Calculated properties

- gas-phase ion-pair formation e⁻ + SiF3(acac) → SiF2(acac)⁺ + F⁻ + e⁻, acac: acetylacetonato: ωB97M-V//ωB97X-D3(BJ) (remark: not checked against measurements) 0 K thermochemical threshold energy 7.96 eV
- reaction WI2(g) + e⁻ → WI⁻(g) + I(g): r2SCAN-D4//ωB97X-D3(BJ) (remark: not checked against measurements; includes a large, rough spin-orbit shift; a ground state's spin is unsure) 0 K thermochemical threshold energy 1.80 eV